Calculated properties

Crystal, Space group, Theory, Remark, ΔE_mix vs. P4/nmm SrRhSn and P4/nmm CaRhSn [meV atom⁻¹]
SrCaRh2Sn2, Imma, MS0, doubtful: it includes the strain energy of another functional's geometry, 4.654